DFT results

r²SCAN+rVV10 predicts that liberite (Li2BeSiO4) has an electron effective mass for density of states calculations of 0.56 mₑ, a density of states effective mass of holes mdh of 3.96 mₑ, a smallest splitting between the lowest and next conduction bands near the conduction band minimum of 2.50 eV, a smallest principal value of the conduction-band effective mass tensor of 0.56 mₑ, a largest principal value of the conduction-band effective mass tensor of 0.58 mₑ and a splitting between the spin-up and spin-down conduction band minima of 0.00 eV.